crystal & system & method & remark & electromechanical coupling coefficient k_t² [%] \\
\hline
wurtzite Al0.75Sc0.25N doped with 8.33% Y on the cation sites & (0001) film, in-plane biaxial strain -2%, a single quasi-random Al32Sc12Y4N48 configuration & r2SCAN+rVV10 & this method missed its lab check & 11.0 \\
(Mg, Zr)-codoped w-AlN with Mg on 8.33% and Zr on 8.33% of cation sites & (0001) film, in-plane biaxial strain +3%, a single quasi-random Al40Mg4Zr4N48 configuration & DFT (PBEsol) & the same calculation in r2SCAN+rVV10 missed its lab check & 28.1 \\